| Formula | Symmetry | System | Functional | Remark | Calculated band gap Eg [eV] |
|---|---|---|---|---|---|
| SnGe2SiTe8 | P-4, no. 81 | - | DFT (r2SCAN) | doubtful: it relaxed to a cell whose proportions differ from the given one's by over 8% | 0.79 |
| Ga3PAsSb | Imm2, no. 44 | constrained to the Al3PAsSb lattice | sX-LDA | - | 0.64 |
| NbMn | Pm-3m, no. 221 | - | AM05 | - | 0.00 |
| GeBiTe3 | P-31m | - | GW (G0W0@r2SCAN) | - | 0.86 |